Q: What does r2SCAN+rVV10 give for RbPbTaS4 (rubidium lead tantalum sulfide) (P21/m)?
A: The average volume per atom is 29 A^3/atom.

Q: What does r2SCAN give for PdPtTeO6 (P-31c)?
A: The electron eff. mass (ab plane) is 1.3 m_e and the electron mass parallel to the c-axis is 2.5 m_e.